{"compound": "zinc-blende boron nitride", "system": "Si_B-V_N, charge +1, spin 1/2, about Cs symmetry, nucleus: B with 4 N at 1.54 to 1.57 Å, 2.54 Å from the atom with the most spin, mean of 2 alike", "method": "HSE06 hybrid DFT", "¹¹B quadrupolar coupling constant C_Q [MHz]": -0.27, "nuclear quadrupole coupling asymmetry η": 0.42, "spin-up minus spin-down electron count in the atom's Voronoi cell [electrons]": 0.004, "integrated s spin density inside the atomic PAW sphere [electrons]": 0.001, "spin-up minus spin-down p occupation in the atom's PAW sphere [electrons]": 0.001}